{"compound": "V_O near the Al₂O₃/4H-SiC(0001) interface", "system": "amorphous Al₂O₃ on 4H-SiC(0001̄) (C face), interface no. 2, 4.3 Å from the interface into the Al₂O₃, site with 3 Al nearest neighbours", "method": "HISS", "remark": "one site in one model; a metastable level in HSE06; not converged with the cell's size; a lower structure may be missing; the same calculation in HSE06 missed its lab check", "thermodynamic transition level ε(+2/+1) relative to the 4H-SiC valence band maximum [eV]": 1.95}
{"compound": "the Zr adatom on Si/Zr-terminated CrB-type ZrSi(001)", "system": "ideal cut", "method": "r²SCAN + transition-state theory with r²SCAN vibrations", "remark": "this method missed its lab check on pure metals' adatoms; its lowest form is Zr on Si's site plus Si adatom; uses lower magnetic states in which it wasn't relaxed; this ideal face wouldn't be stable in equilibrium", "log10 D_defect (cm²/s) at 300 °C, ∥ [100]": -22.9, "log10 of the surface mass-transport diffusivity δD (cm³/s) at 100 °C along [100], stoichiometric crystal": -63.7, "log10 of the surface mass-transport diffusivity δD (cm³/s) at 300 °C along [100], stoichiometric crystal": -44.4, "log10 of the surface mass-transport diffusivity δD (cm³/s) at 400 °C along [100], stoichiometric crystal": -39.0}
{"compound": "gas-phase dissociative electron attachment e⁻ + GaMe2(SiH3) → GaMe(SiH3) + CH3⁻", "method": "B2GP-PLYP-D3(BJ)//ωB97X-D3(BJ)", "remark": "not checked against measurements", "thermochemical threshold E_th(0 K) [eV]": 3.13}
{"compound": "reaction CoCp(CO)* → Co(CO)* + (Cp)* on Co(0001)", "method": "r²SCAN+rVV10//rev-vdW-DF2", "remark": "the same calculation in rev-vdW-DF2 missed its lab check; the saddle has no imaginary mode on a rigid slab; its magnetic state may differ from rev-vdW-DF2's; the barrier may be far too high, as the path may not begin at the reactant's lowest pose", "energy barrier for the surface reaction from the adsorbed initial state [eV]": 0.73}
{"compound": "amorphous In-Zn oxide (In:Zn = 2:1)", "system": "O atom (bonded to 4 In; 2.95 Å from the defect) at an O vacancy holding one H (charge -1; as H on metal; the missing O was bonded to 3 In; nearest metals In at 1.5 Å, In at 2.1 Å, In at 2.4 Å, Zn at 2.4 Å and In at 3.6 Å)", "method": "LAK on r²SCAN geometries", "remark": "such values missed their lab check; a learned potential made the glass; it may ionize in a larger cell; metals trap two of the electrons, and in HSE06 such forms are almost never as stable as charge +1; includes a lasting rearrangement of the glass", "¹⁷O quadrupole coupling C_Q (eQV_zz/h) [MHz]": -1.97}
{"compound": "the aqueous conversion of [Co(C2O4)(OH)(H2O)3]⁻ (octahedral, quartet, ligand bound by 2 carboxyl O) to [Co(C2O4)(OH)(H2O)2]⁻ (trigonal bipyramidal, quartet, ligand bound by 2 carboxyl O)", "system": "balanced by liquid water; ligand, in any protonation state: oxalate", "method": "LC-ωPBE-D3(BJ)/SMD//B3LYP-D4 with no outer waters", "remark": "not checked against measurements", "standard free energy change ΔG° at 25 °C [kJ mol⁻¹]": 0.5}
{"compound": "bare (1̄11) surface of monoclinic HfO₂", "method": "PBEsol ΔSCF on r²SCAN+rVV10 geometries", "remark": "its lab check passed, but had no case like this; its calibration, in a metal, may not carry over", "interior Hf 4f7/2 XPS peak position (ca. 4 Å deep) on a vacuum-referenced binding-energy scale calibrated with one measured line [eV]": 21.24}
{"compound": "product complex of the gas-phase ligand exchange MoCp2Cl2 + AlH3 → MoHCp2Cl + AlH2Cl", "system": "multiplicity: singlet", "method": "PBE0-D3(BJ)//ωB97X-D3(BJ)", "remark": "not checked against measurements", "enthalpy minus the summed enthalpies of the isolated reactants, all at 298 K [kJ mol⁻¹]": -242.5}
{"compound": "the gas-phase dissociative ionization e⁻ + ZnCl(iPr-amd) → Zn(iPr-amd) + Cl⁺ + 2 e⁻", "system": "iPr-amd: N,N'-diisopropylacetamidinato", "method": "PBE0-D3(BJ)//ωB97X-D3(BJ)", "remark": "not checked against measurements", "thermochemical threshold E_th(0 K) [eV]": 17.63}
{"compound": "(001)-oriented SrMoO₃/P4mm-PbZr₀.₅Ti₀.₅O₃/SrMoO₃ heterostructure with SrO-terminated electrodes under short-circuit boundary conditions", "system": "17 cation planes thick, ending in (Zr,Ti)O2, ordered alloy, cubic perovskite SrMoO3 strained to fit the film, abrupt single-domain model", "method": "spin-polarized r²SCAN+rVV10 on geometries relaxed without spin", "remark": "the same calculation in HSE06 missed its lab check; carriers spilled into the film in r2SCAN+rVV10, so barriers and fields reflect a pinned band edge, not the interface", "electron barrier height for polarization directed away from the interface [eV]": 1.31, "electron Schottky barrier height with polarization pointing toward the interface [eV]": -0.49, "Φ_p (P pointing away from the interface) [eV]": 1.53, "hole injection barrier at the electrode to which the polarization points [eV]": 3.33}
{"compound": "the gas-phase ion-pair formation e⁻ + Co(CO)(NO)(PH3) → Co(NO)(PH3)⁻ + CO⁺ + e⁻", "method": "CCSD(T)//ωB97X-D3(BJ)", "remark": "not checked against measurements; some of this molecule's thresholds have a large triples correction", "thermochemical threshold E_th(0 K) [eV]": 15.17}
{"compound": "tetragonal titanium aluminide", "space_group": "P4/mmm", "system": "random distribution of aluminum vacancies, concentration 12% on the aluminum sublattice, 5.9 per 100 sites overall, frozen ions, orientationally averaged", "method": "r²SCAN + Kubo-Greenwood on PBEsol geometries", "remark": "not checked against measurements", "residual electrical resistivity [μΩ cm]": 45.0, "concentration-normalised residual resistivity of the defects [μΩ cm per % of sites]": 7.6}
{"compound": "zinc-blende Si₀.₅Ge₀.₅", "system": "H interstitial (Hᵢ), ordered alloy, lowest-energy configuration along the migration path", "method": "DFT-PBEsol", "remark": "not checked against measurements", "defect relaxation volume in charge state +1 at E_F = E_VBM [Å^3]": 11.1, "relaxation volume (charge state +1, electron reservoir at the CBM) [Å^3]": 8.0}
{"compound": "gaseous ZnMe2(NH3)", "system": "name: amminedimethylzinc", "method": "ωB97M-V//ωB97X-D3(BJ)", "remark": "not checked against measurements", "vertical IP [eV]": 8.67, "AIE [eV]": 7.75}
{"compound": "O-terminated TiN(111) (1 ML of O on the sites of the next N layer, with H on one third of the O atoms)", "system": "surface Ti atom (bonded to 3 O, and to F of the adsorbate; 0.6 Å above the adsorbate-free surface's top heavy atom) beside adsorbed atomic F, θ = 1.08 nm⁻²", "method": "PBEsol ΔSCF on r²SCAN+rVV10 geometries", "remark": "its lab check passed, but had no case like this; an idealized termination; its calibration, in a metal, may not carry over; a bond of the surface opens", "E_B(Ti 2p3/2) (E_F = 0, calibrated to one experimental line) [eV]": 455.92}
{"compound": "breaking of the Si-O bond in a cluster model of SiO₂, Si(OH)₃-OSi(OH)₃, on reaction with OH⁻ in the aqueous phase", "system": "microsolvated by 4 extra waters, 1 mol/L etchant, associative route", "method": "B3LYP-D4/C-PCM", "remark": "this method missed its lab check", "free energy difference at 25 °C between the two points that fix the ωB97M-V barrier (upper minus lower) [kJ mol⁻¹]": 76.0}
{"compound": "electron-induced heterolytic cleavage COI₂ → CI₂⁺ + O⁻ in the gas phase", "method": "ωB97M-V//ωB97X-D3(BJ)", "remark": "not checked against measurements", "thermochemical threshold E_th(0 K) [eV]": 14.14}
{"compound": "Nb6Zn7", "space_group": "R-3m", "method": "rev-vdW-DF2", "remark": "not checked against measurements", "free energy of formation at 200 °C from harmonic phonons [eV/atom]": -0.102, "free energy of formation at 300 °C from harmonic phonons [eV/atom]": -0.094, "free energy of formation at 400 °C from harmonic phonons [eV/atom]": -0.086}
{"compound": "reaction [TeOF(OH)₄]⁻(aq) ⇌ [TeO₂F(OH)₃]²⁻(aq) + H⁺(aq)", "method": "r²SCAN-D4/SMD//B3LYP-D4 with no outer waters and a literature proton hydration energy", "remark": "the same calculation in ωB97M-V/SMD missed its lab check; the method's mean absolute error on like measurements is 4.0 log units", "−log K_a at 25 °C": 14.6}
{"compound": "a-InGaZnO₄ obtained at a quenching rate of 270 K ps⁻¹", "system": "In atom (with a share of the trapped electrons; neighbours O at 2.11, 2.14 and 2.37 Å; nearest metal In at 3.08 Å; 1.81 Å from the defect) at an O vacancy (charge 0; the missing O was bonded to 2 In and 1 Ga; nearest metals In at 1.7 Å, In at 1.8 Å, Ga at 2.4 Å, Ga at 3.5 Å and In at 3.7 Å)", "method": "HSE06 on r²SCAN geometries", "remark": "such values missed their lab check, which had only other elements; a learned potential made the glass; includes a lasting rearrangement of the glass", "¹¹⁵In C_Q [MHz]": 401, "quadrupolar asymmetry parameter η_Q": 0.57}
{"compound": "the gas-phase ligand exchange MoOCl3 + SiH3N(CH3)2 → MoO(N(CH3)2)Cl2 + SiH3Cl", "method": "r²SCAN-D4//ωB97X-D3(BJ)", "remark": "not checked against measurements", "298 K activation enthalpy for the doublet channel measured from the separated-reactant asymptote [kJ mol⁻¹]": -27.3}
{"compound": "4H-SiC", "space_group": "P63mc", "system": "F on C's site, on the quasi-cubic site of C, net spin 0 μB at charge +1 and 1 μB at charge 0", "method": "DD-r²SCAN", "offset ΔQ of the potential energy curve minima for charge states +1 and 0 [amu^½ Å]": 2.04, "largest atomic displacement between the +1 and 0 charge states [Å]": 0.31}
{"compound": "H_O in a-GaZnO (Ga:Zn = 1:1)", "system": "2 Ga and 2 Zn in the site's coordination shell, average of 4 such sites, electron chemical potential at the CBM, atomic references ½O₂ and ½H₂", "method": "DFT-HSE06", "remark": "a learned potential made the glass; not checked against measurements", "defect formation energy E^f[X^q] for q = +1 [eV]": 3.77}
{"compound": "monoclinic zirconia", "space_group": "P2₁/c", "system": "Ru hopping between interstitial positions, path: the lowest for long-range travel along one line, charge +4", "method": "DFT-r2SCAN", "remark": "a rival form or path lies close; the supercell may bias an open shell's anisotropy; not checked against measurements", "lowest eigenvalue of the saddle-point elastic dipole tensor relative to the orientation-averaged ground state (positive for lattice expansion) [eV]": 1.6, "second-largest eigenvalue of the migration dipole tensor P_sad − ⟨P_gs⟩, ground state averaged over its orientations, positive sign for dilation [eV]": 12.7, "largest principal value of the saddle-point elastic dipole tensor relative to the orientationally averaged ground-state dipole tensor (positive for lattice expansion) [eV]": 16.8}
{"compound": "bare (111) face of Cu", "system": "one impact of a neutral 75 eV Ar atom, incidence: normal, aim offset: 0.1 Å from the highest Cu, impact parameters: 0.10 Å (Cu, top) and 1.36 Å (Cu, 2.1 Å below top), slab: 0 K, depth origin: highest host atom (negative = above)", "method": "r²SCAN molecular dynamics", "remark": "the pseudopotentials make the closest collision's repulsion too high; one trajectory, not a mean", "distance of the incident particle from the nearest target atom 0.7 fs into the simulation [Å]": 3.97, "distance of the incident particle from the nearest target atom 4.1 fs into the simulation [Å]": 3.32, "distance of the incident particle from the nearest target atom 7.5 fs into the simulation [Å]": 2.67, "distance of the incident particle from the nearest target atom 10.9 fs into the simulation [Å]": 2.03, "distance of the incident particle from the nearest target atom 14.5 fs into the simulation [Å]": 1.40, "distance of the incident particle from the nearest target atom 17 fs into the simulation [Å]": 1.14}
{"compound": "substitutional S on Si sites at the (131) twin boundary in C54 TiSi₂", "system": "coverage of 2.74 solute atoms per nm², with c the longest axis and a the shortest", "method": "PBEsol + Landauer transport", "remark": "the same calculation in r2SCAN missed its lab check on pure metals' clean boundaries; may not be converged", "impurity-induced excess boundary resistance (resistance × area) [fΩ m²]": 0.21, "RA product [fΩ m²]": 2.13, "average electron reflection coefficient [%]": 57.0, "Landauer conductance per unit cross-sectional area [×10¹⁵ S/m²]": 0.2676}
{"compound": "Si at the (11-23)[1-100] symmetric tilt grain boundary in hcp Ru", "system": "substituting on the most compressed Ru site, one solute atom per 0.83 nm²", "method": "DFT-r2SCAN", "remark": "this method missed its lab check", "E_seg vs. substitutional solute in bulk Ru (E_seg < 0: segregation favored) [eV]": -0.21}
{"compound": "planar-constrained hexagonal h-GaN with 25% of the cations replaced by Er", "system": "σ = 0, single SQS configuration, Ga₃₆Er₁₂N₄₈", "method": "DFT-PBEsol", "remark": "not checked against measurements", "total energy difference with respect to the wurtzite phase [meV per formula unit]": 284.1}
{"compound": "H/Si(100)-(2×1) at one H per dimer atom", "system": "reaction Si-H* + Mo(cht)(CO)3 → Si-Mo(CO)3(cht·H)* (Mo(cht)(CO)3 = tricarbonyl(cycloheptatriene)molybdenum), 1.18 nm² surface unit cell", "method": "optB88-vdW//r²SCAN+rVV10", "remark": "r2SCAN+rVV10 missed its lab check on barriers", "activation energy from the adsorbed state [eV]": 1.10, "transition-state energy relative to the separated reactants [eV]": 0.39}
{"compound": "tetragonal (P42/nmc) Hf0.5Zr0.5O2 with Cr on 12.5% of the cation sites and compensating vacancies on 3.12% of the O sites", "system": "stress-free, one quasi-random Hf14Zr14Cr4O62 cell", "method": "r²SCAN+rVV10", "remark": "this method missed its lab check; the tetragonal cell is distorted, and is tetragonal only on average", "⟨ε^S⟩, static relative permittivity": 29.8, "ε_min^S (static, smallest principal value)": 21.6, "middle principal static relative permittivity at fixed strain": 33.6, "largest principal low-frequency dielectric constant, clamped (fixed strain)": 34.2}
{"compound": "hydroxylated α-Al2O3(0001), with 15.3 bridging OH per nm²", "system": "reaction O-AlMe2* + O3 → O-AlMe(CH2-OOOH)* (oxidant's insertion; following O-H* + AlMe3 → O-AlMe2* + CH4; the grafted Al is bonded to one O and one OH of the surface), 1.37 nm² cell", "method": "r²SCAN+rVV10", "remark": "not checked against measurements; a higher saddle may lie on the way; one determinant describes ozone poorly", "transition-state energy relative to the separated reactants [eV]": -0.07}
{"compound": "gas-phase reaction HCl + cyclo[CH2SiH2CH2SiH2] → CH3SiH2CH2SiH2Cl", "system": "second reactant: a molecular model of a carbosilane ring of two Si; surface modeled: a low-k organosilicate", "method": "CCSD(T)//ωB97X-D3(BJ)", "remark": "not checked against measurements", "ΔH_rxn at 298 K [kJ mol⁻¹]": -174.3}